Computed values

tetragonal TaVO₅ (#107) by WC => formation energy -2.50 eV per atom